Formula & System & Method & Remark & Solution energy relative to bixbyite Gd2O3 and monoclinic HfO2 [eV per Gd] & Change in the vacuum level difference across the slab relative to the undoped slab (surface closer to the dopants minus surface farther away) [eV] \\
\hline
free-standing (001) slab of antipolar orthorhombic (Pbca) HfO2 with 6 cation layers & Gd in the cation layer nearest the surface, 2 Gd-for-Hf substitution and 1 missing O per 52 Å² cell, nothing adsorbed, axes of the 10.0 × 5.2 × 5.0 Å cell & r2SCAN+rVV10 & not checked against measurements & -0.344 & -1.78 \\